Ge2Th (space group Cmmm, #65) | r²SCAN | enthalpy of formation -0.7 eV/atom
perovskite CaNbO3, wavelength: 633, thickness: 10 | r²SCAN | variation of reflectance R with polarisation at 633 nm 35 points | volume-normalized absorption cross-section of a small spherical particle in water, averaged over λ = 400–700 nm 7.0 μm² per μm³ | volume-normalized absorption cross-section of a small spherical particle in water, averaged over λ = 700–1350 nm 44.7 μm² per μm³ | avg. imaginary dielectric constant from band-to-band transitions (800–2500 nm) 3.1
BiBrF2 (space group P21/m, #11) | r2SCAN+rVV10 | mass density 6.41 g/cm3 | formation energy ΔE_cp relative to the most competing phases 91 meV atom⁻¹ | cohesive energy of the solid 3.41 eV/atom
MgNpO4 (space group Cmmm) | derived from harmonic phonons (r2SCAN, with PBE+U's Born charges) | harmonic ρc_v(298 K) from r2SCAN 2.63 MJ/(m³·K)